DFT results

With DFT-PBEsol, we obtain for BeMg3SeTe3 (space group Cm, no. 8) a directionally averaged hole effective mass (harmonic mean) of 0.499 m₀, a VRH shear modulus G of 14.80 GPa, a Young's modulus E in the Hill approximation of 39.74 GPa, a Poisson's ratio (Hill) of 0.343 and a longitudinal wave velocity of the polycrystalline aggregate of 3.949 km/s.
With DFT-PBEsol, we obtain for La4N2S2Se (space group C2/m) a directionally averaged hole effective mass (harmonic mean) of 1.064 m₀.
With DFT-PBEsol, we obtain for LiLa2AuO2Se2 (space group P-4m2, no. 115) a directionally averaged hole effective mass (harmonic mean) of 0.455 m₀, a VRH shear modulus G of 34.15 GPa, a Young's modulus E in the Hill approximation of 88.94 GPa, a stiffness matrix element C11 of 147.0 GPa and a stiffness matrix element C12 of 51.06 GPa.
Calculations on TiAs2S6 (space group R3, no. 146) with r²SCAN+D3(BJ) yield a directionally averaged hole effective mass (harmonic mean) of 1.427 m₀ and an ω_max(Γ) of the simulation cell of 413.1 cm-1.
With DFT-PBEsol, we obtain for Sb3AsN4O4 (space group P1, no. 1) a directionally averaged hole effective mass (harmonic mean) of 2.356 m₀, a VRH shear modulus G of 12.34 GPa, a Young's modulus E in the Hill approximation of 31.62 GPa, an ω_max(Γ) of the simulation cell of 887.6 cm-1, a ΔH_mix relative to SbNO (Cc) and AsNO (Cc) of -0.955 meV per atom and a Poisson's ratio (Hill) of 0.281.
Calculations on cesium silver chloride (Cs2AgCl7) (space group I4/mmm, no. 139) with SCAN (remark: doubtful) yield a directionally averaged hole effective mass (harmonic mean) of 1.177 m₀.
Calculations on Na2ThP2 (space group P-3m1) with DFT-PBEsol (remark: doubtful) yield a directionally averaged hole effective mass (harmonic mean) of 1.105 m₀.
Calculations on the Ti-Ru-Al compound TiRuAl2 (space group F-43m, no. 216) with DFT-PBEsol yield a directionally averaged hole effective mass (harmonic mean) of 0.611 m₀, a VRH shear modulus G of 55.19 GPa, a Young's modulus E in the Hill approximation of 149.6 GPa, a stiffness matrix element C11 of 192.9 GPa and a stiffness matrix element C12 of 161.8 GPa.
Calculations on SrPbMg2O2S2 (space group P3m1, no. 156) with rVV10 (remark: doubtful) yield a directionally averaged hole effective mass (harmonic mean) of 1.736 m₀.
Calculations on rubidium potassium calcium phosphide (RbKCa2P2) (space group P4mm, no. 99) with rSCAN yield a directionally averaged hole effective mass (harmonic mean) of 1.088 m₀.
Calculations on calcium magnesium carbide (Ca3MgC6) (space group Pm, no. 6) with PBEsol+D3(BJ) yield a directionally averaged hole effective mass (harmonic mean) of 1.202 m₀.
With DFT (LDA), we obtain for InGaSe2I2 (space group Cm, no. 8) a directionally averaged hole effective mass (harmonic mean) of 0.475 m₀.
With r²SCAN+D3(BJ), we obtain for rubidium aluminum telluride (RbAlTe2) (space group C2/c, no. 15) a directionally averaged hole effective mass (harmonic mean) of 0.722 m₀.
Calculations on Cs2HgGeSe4 (space group I-42m, no. 121) with DFT-PBEsol yield a directionally averaged hole effective mass (harmonic mean) of 0.611 m₀, a VRH shear modulus G of 8.76 GPa, a Young's modulus E in the Hill approximation of 23.06 GPa, a stiffness matrix element C11 of 33.98 GPa and a stiffness matrix element C12 of 11.86 GPa.
With DFT-r2SCAN, we obtain for Ba2LuO3F (space group P4/nmm, no. 129) a directionally averaged hole effective mass (harmonic mean) of 1.469 m₀.
Calculations on lithium strontium antimonide (LiSrSb) (space group P4/nmm, no. 129) with GAM yield a directionally averaged hole effective mass (harmonic mean) of 0.185 m₀, a VRH shear modulus G of 21.44 GPa, a Young's modulus E in the Hill approximation of 51.34 GPa, a stiffness matrix element C11 of 62.47 GPa and a stiffness matrix element C12 of 9.62 GPa.
Calculations on sodium mercury chloride (Na2HgCl4) (space group Cmmm, no. 65) with DFT-PBEsol (remark: doubtful) yield a directionally averaged hole effective mass (harmonic mean) of 2.146 m₀.
Calculations on KTlGe2Br6 (space group R3) with DFT-PBEsol yield a directionally averaged hole effective mass (harmonic mean) of 0.139 m₀, a VRH shear modulus G of 5.77 GPa, a Young's modulus E in the Hill approximation of 14.35 GPa, a stiffness matrix element C11 of 19.20 GPa and a stiffness matrix element C12 of 9.20 GPa.
Calculations on Al4ZrTiO10 (space group Amm2) with DFT (LDA) yield a directionally averaged hole effective mass (harmonic mean) of 1.072 m₀.
With N12, we obtain for sodium rubidium telluride (NaRbTe) (space group P-62m, no. 189) a directionally averaged hole effective mass (harmonic mean) of 0.986 m₀.
With DFT-r2SCAN, we obtain for KSrCO3F (space group P-6m2) (remark: doubtful) a directionally averaged hole effective mass (harmonic mean) of 1.928 m₀.
Calculations on scandium indium aluminum nitride (ScInAl2N4) (space group P2/m, no. 10) with AK13 (remark: doubtful) yield a directionally averaged hole effective mass (harmonic mean) of 0.642 m₀.
Calculations on Tl2TaSI5 (space group I4mm, no. 107) with DFT-PBEsol (remark: doubtful) yield a directionally averaged hole effective mass (harmonic mean) of 0.737 m₀.
With DFT (LDA), we obtain for potassium magnesium rhodium chloride (KMgRhCl6) (space group P312, no. 149) (remark: doubtful) a directionally averaged hole effective mass (harmonic mean) of 3.927 m₀.